antiperovskite Ca₃SnO, under uniaxial strain of -3% in the [111] direction
functional: CHGNet 0.3.0 (machine-learned potential)
softest optical mode frequency at q = 0 (negative if unstable): -193.0 cm⁻¹